DD-RSH-CAM predicts that Si on Sb's site in Al8SbAs7 (F-43m) (an ordered alloy) has a distance from the Si atom to its nearest neighbour, Al (charge 0) of 2.41 Å, a displacement of the Si atom from the lattice site (charge 0) of 0.05 Å, a distance from the Si atom to its nearest neighbour, Al (charge -1) of 2.39 Å and a displacement of the Si atom from the lattice site (charge -1) of 0.01 Å.